{"compound": "In5GaSbAs5", "space_group": "P3m1, no. 156", "method": "DFT (r2SCAN)", "density [g/cm³]": 5.522, "mean distance to the nearest neighbour [Å]": 2.614, "lattice constant a [Å]": 4.323, "lattice constant c [Å]": 21.18, "mean distance from the Sb site to its 4 nearest neighbours [Å]": 2.699}